Calculated properties

formula & symmetry & functional & result \\
\hline
Ba3 Nb10 O20 & P2/m & r2SCAN & solar absorptance α_s (flat surface) 68 %; visible light transmittance of a film 200 nm thick 0.0 %; ω_p,mid/ω_p,max (principal values) 0.53; power reflection coefficient at 555 nm 30 %; LSPR quality factor −ε′/ε″ (λ = 555 nm) 0.00; reflectance difference between polarizations at 555 nm 5 points \\
ThTe & Pm-3m & r2SCAN+rVV10 & solar absorptance α_s (flat surface) 50 %; LSPR quality factor −ε′/ε″ (λ = 532 nm) 0.00; power reflection coefficient at 532 nm 36 %; visible light transmittance of a film 10 nm thick 45 % \\